Simulation summary

Within r²SCAN + T-matrix and Boltzmann transport, interstitial Fe in wurtzite ZnO (P63mc) (charge +3, 5 unpaired electrons, no free-carrier scattering, 1e20 defects/cm³) (remark: this method missed its lab check on dopants that give free carriers; the defect's scattering is probably a little low; leaves out scattering by the defect's spin or reorientation) is found to have a mean phonon-defect scattering rate τ⁻¹ at 1.5 THz from the force-constant perturbation V$_{K}$ alone of 57 ns⁻¹, a mean phonon-defect scattering rate τ⁻¹ at 2 THz from the force-constant perturbation V$_{K}$ alone of 140 ns⁻¹, a mean phonon-defect scattering rate τ⁻¹ at 3 THz from the force-constant perturbation V$_{K}$ alone of 120 ns⁻¹ and a mean phonon-defect scattering rate τ⁻¹ at 4 THz from the force-constant perturbation V$_{K}$ alone of 150 ns⁻¹.